First-principles data

Ca2HfIr3 (space group P6_3/mmc), W at the Hf position (WHf), 16.7% W / r²SCAN / lattice constant a: 5.692 Å / lattice constant c: 8.126 Å / mean distance from the doped site to its 6 nearest neighbours: 2.589 Å / change in volume per atom: -0.982 %
ilmenite-type magnesium metasilicate, Re at the Si position (ReSi), 1 in 8 / r²SCAN / lattice constant a: 4.802 Å / lattice constant c: 13.60 Å / mean distance from the doped site to its 6 nearest neighbours: 1.998 Å / change in volume per atom: 3.359 %